First-principles data

[G0W0+BSE] trigonal VBaPO6 [P312], cell parameters taken from BaVAsO6: Eb^exc of the direct-exciton ground state = 1.183 eV